DFT results

According to r2SCAN+rVV10, Cs2Ca2SbAs (Pmma) has a volume per atom of 39.5 Å³ per atom.
At the DFT-PBEsol level, NaLiHfZr3N6 (P3112) shows a ρ of 6.66 g/cm^3 and a decomposition energy (negative if stable) of 53 meV per atom.
According to DFT (r2SCAN), Sc2CSe (P63/mmc) has a ρ of 4.59 g/cm^3, a decomposition energy (negative if stable) of -68 meV per atom, a cohesive energy (E_coh) of 5.94 eV per atom and a density of states at the Fermi level of 0.05 per eV per atom.
At the hybrid DFT (HSE06) level, Rb2Ta2MoTeO12 (C2) shows a volume per atom of 15.3 Å³ per atom.
According to HSEsol, copper strontium tin selenide (Ama2) has an E_form of -0.87 eV per atom.
According to DFT (r2SCAN), Li11CuZr4Nb4Te8O48 (P1) (gap: HSE06, wavelength: 589, thickness: 500) has a computed Kane energy parameter of the lowest vertical band-to-band transition of 0.01 eV.
According to the study of doping limits (r2SCAN, against HSE06's band edges), Ca2MgSe2F2 (R-3m) has a VBM-referenced Fermi energy at the hole-doping limit of 0.03 eV, an n-type doping limit below the conduction band minimum of 0.98 eV and a larger of the n-type and p-type doping limits of 0.98 eV.
At the r2SCANh level, Ba31CaTi7SiN32 (P1) shows a computed E_g of 1.93 eV.
At the r2SCAN+rVV10 level, BaCaMgTe3 (C2/m) shows a magnetization M of 0.00 Bohr magnetons per atom.
According to DFT (r2SCAN), In2Ga4O9 (P63/mcm) has an E_form of -1.98 eV per atom.
According to DFT-PBEsol, the W2Co3Ge (11-20) surface (P63/mmc) (no spin) has a work function of 4.60 eV.
At the HSE06+D3 level, Cu2BeSnTe4 (I-4) shows an E_form of -0.24 eV per atom.
At the DFT (r2SCAN) level, Sr3Ce2O6 (C2/m) shows a shear modulus of 40 GPa and a modulus of elasticity of 103 GPa.
According to DFT (r2SCAN), orthorhombic tungsten dioxide has a ρ of 11.00 g/cm^3, a decomposition energy (negative if stable) of -5 meV per atom and a cohesive energy (E_coh) of 6.65 eV per atom. In experiments on WO2 (P21/c), the cohesive energy is 6.63 eV per atom (atomization enthalpy at 298 K, from measured heats, thermochemical cycle). In experiments on WO2 (monoclinic, P21/c), the density is 10.82 g/cm³ (X-ray density).
At the r2SCAN+rVV10 level, scandium monoxide (Fm-3m) shows an E_form of -3.19 eV per atom.
At the hybrid DFT (HSE06) level, CsSrDySe3 (P21/c) (remark: 4f levels left out) shows a computed minimum direct energy gap of 2.98 eV and a computed E_g (with SOC) of 2.85 eV.